DFT results

gas-phase oxidative-addition reaction [Ir(acac)(CO)] + H2S → [IrH(acac)(SH)(CO)], acac: acetylacetonate / ωB97X-D3(BJ) / separation in the product of the sulfur and hydrogen atoms whose bond was cleaved: 2.97 Å / Mayer bond order (MBO) of the cleaved S–H bond in the product: 0.05 / Ir–S internuclear separation for the product's new bond: 2.28 Å / Mayer bond order of the new Ir-S bond in the product: 1.07 / Ir–H internuclear separation for the product's new bond: 1.53 Å / Mayer bond order of the new Ir-H bond in the product: 0.96
the gas-phase oxidative addition Rh(C2H4)2(acac) + H2S → RhH(C2H4)2(acac)(SH), acac: acetylacetonate / ωB97X-D3(BJ) / separation in the product of the sulfur and hydrogen atoms whose bond was cleaved: 2.70 Å / Mayer bond order (MBO) of the cleaved S–H bond in the product: 0.00 / Rh–S internuclear separation for the product's new bond: 2.30 Å / Mayer bond order of the new Rh-S bond in the product: 1.03 / Rh–H internuclear separation for the product's new bond: 1.54 Å / Mayer bond order of the new Rh-H bond in the product: 0.75